We ran r2SCAN+U on calcium copper plutonium oxide (CaCuPu$_2$O$_8$) (Cmmm) and found that its mean Bader charge (Ca) is 1.62 e, its mean Bader charge (Cu) is 1.31 e, its mean Bader charge (Pu) is 2.70 e and its mean Bader charge (O) is -1.04 e. We ran r2SCAN meta-GGA on intermetallic Mg$_4$Cu$_2$Zn (R$\bar{3}$m) and found that its absorption of a small sphere in water (400 to 700 nm) is 11 μm²/μm³ and its absorption of a small sphere in water (700 to 1350 nm) is 3.2 μm²/μm³. We ran r2SCAN meta-GGA on Ag$_2$SrSiSe$_2$S$_2$ (C2) and found that its formation energy is -0.94 eV/atom. We ran r2SCAN meta-GGA on calcium palladium germanide (CaPd$_2$Ge$_2$) (I4/mmm) and found that its absorption of a small sphere in water (400 to 700 nm) is 29 μm²/μm³ and its absorption of a small sphere in water (700 to 1350 nm) is 6.9 μm²/μm³. When C$_4$H$_{14}$F$_4$N$_2$Si (P2$_1$/c) is calculated with r2SCAN+rVV10, the distance to the next valence band is 0.06 eV. We ran r2SCAN meta-GGA on sodium palladium platinum silicide (NaPd$_2$PtSi$_2$) (Imm2) and found that its formation energy is -0.67 eV/atom. When Pt2ZnAl (I4/mmm) is calculated with r2SCAN meta-GGA, the elastic constant (C11) is 286 GPa, the elastic constant (C12) is 176 GPa, the elastic constant (C13) is 163 GPa, the elastic constant (C33) is 273 GPa, the elastic constant (C44) is 84.1 GPa and the elastic constant (C66) is 136 GPa. When intermetallic Sr$_2$IrGa$_6$ (P$\bar{3}$m1) is calculated with r2SCAN meta-GGA, the colour CIELAB (L*) is 83, the colour CIELAB (a*) is -1, the colour CIELAB (b*) is 10 and the colour CIELAB (C*) is 10. We ran r2SCAN meta-GGA on vanadium iron silicide (VFe$_3$Si$_4$) (R3) and found that its field gradient Vzz (V) is -1.12 ×10²¹ V/m², its field gradient's asymmetry (V) is 0.59, its quadrupole coupling size (V) is 1.41 MHz, its highest NQR line (V) is 0.291 MHz, its field gradient Vzz (Fe) is -1.42 ×10²¹ V/m² and its field gradient's asymmetry (Fe) is 0.47. When intermetallic Y$_4$RuCd (F$\bar{4}$3m) is calculated with r2SCAN meta-GGA, the unscreened plasma energy of free electrons is 1.10 eV, the lowest plasmon is 11.61 eV, the sunlight absorbed by an opaque piece is 42 %, the daylight through a 10 nm film is 19 % and the mean interband ε2 from 800 to 2500 nm is 37. When Ni6GaSe2 (I4mm) is calculated with r2SCAN meta-GGA, the volume is 13.1 Å³/atom. We ran r2SCAN shifted to the HSE06 gap on barium lanthanum vanadium oxide (Ba$_2$LaVO$_6$) (Fm$\bar{3}$m) and found that its refractive index at long wavelengths is 2.23, its electronic permittivity is 4.98, its refractive index at 589 nm is 2.34, its Abbe number is 14, its onset of direct absorption at 1 per μm is 3.18 eV and its calculated onset above band gap is 0.25 eV. We ran r2SCAN meta-GGA on manganese iron silicide (Mn$_3$Fe$_2$Si$_3$) (P6$_3$/mcm) and found that its shear modulus is 90.3 GPa, its Young's modulus is 228 GPa, its Poisson ratio is 0.26, its density is 6.15 g/cm³, its hydrostatic bulk modulus is 161 GPa and its universal anisotropy index is 0.59. We ran r2SCAN meta-GGA on vanadium tungsten nitride (VWN) (P4/nmm) and found that its states at the Fermi level per eV per atom of its element (V 3d) is 0.64, its states at the Fermi level per eV per atom of its element (W 5d) is 0.48 and its states at the Fermi level per eV per atom of its element (N 2p) is 0.065. We ran r2SCAN meta-GGA on cerium cobalt phosphide (CeCoP) (I4$_1$md) and found that its nearest neighbours (Co–P) is 2.25 Å and its nearest neighbours (Ce–Co) is 2.94 Å. When Y$_7$O$_6$F$_9$ (C2) is calculated with r2SCAN meta-GGA, the nearest neighbours (Y–O) is 2.15 Å and the nearest neighbours (Y–F) is 2.23 Å. We ran r2SCAN meta-GGA on La2BiO2 (I4/mmm) and found that its permittivity at 633 nm (ε1) is 2.6 and its permittivity at 633 nm (ε2) is 0.33. When KNaCuBr4 (P21/m) is calculated with r2SCAN+U+rVV10, the largest spin moment within a sphere is 0.43 μB. When intermetallic Ti$_3$Ir$_2$In$_3$ (P$\bar{6}$2m) is calculated with r2SCAN meta-GGA, the absorption of a small sphere in water (400 to 700 nm) is 12 μm²/μm³ and the absorption of a small sphere in water (700 to 1350 nm) is 3.1 μm²/μm³. We ran r2SCAN meta-GGA on sodium americium titanium oxide (NaAmTiO$_4$) (P2$_1$/m) and found that its mean Bader basin volume (Na) is 9.0 Å³, its mean Bader basin volume (Am) is 17.0 Å³, its mean Bader basin volume (Ti) is 7.0 Å³ and its mean Bader basin volume (O) is 14.2 Å³. When intermetallic LiPaPt$_6$ (P4/mmm) is calculated with r2SCAN meta-GGA, the reflectance (450 nm) is 55 %, the reflectance (550 nm) is 57 %, the reflectance (633 nm) is 51 % and the reflectance (650 nm) is 52 %. We ran r2SCAN meta-GGA on Eu3ZnNb2O9 (P-3m1) and found that its nearest neighbours (Nb–O) is 1.92 Å, its nearest neighbours (Zn–O) is 2.04 Å and its nearest neighbours (Eu–O) is 2.82 Å. When CsS$_2$AtO$_8$ (C2/m) is calculated with r2SCAN meta-GGA, the energy above hull is 0.0 meV/atom, the density is 3.88 g/cm³ and the formation energy with spin-orbit coupling is -1.371 eV/atom. We ran r2SCAN meta-GGA on intermetallic Fe$_2$Rh$_3$Ir$_5$ (C2/m) and found that its plasma frequency is 2.80 eV, its rms Fermi velocity is 2.26 ×10⁵ m/s, its resistivity times mean free path is 15.7 ×10⁻¹⁶ Ω m², its lowest plasma frequency is 2.60 eV, its highest plasma frequency is 3.00 eV and its resistivity times mean free path along best axis is 13.6 ×10⁻¹⁶ Ω m².